Calculated properties

| Crystal | Symmetry | Method | Energy of mixing from Pt2Pd3Cu and Pt2Ni3Cu in the P4/mmm structure [meV/atom] | Poisson's ratio (Hill average) | Longitudinal speed of sound in a polycrystal [km/s] | Transverse speed of sound in a polycrystal [km/s] | Elastic Debye temperature [K] |
|---|---|---|---|---|---|---|---|
| Pt4Ni3Pd3Cu2 | I4/mmm | PBEsol | 20.60 | 0.346 | 4.708 | 2.282 | 322.5 |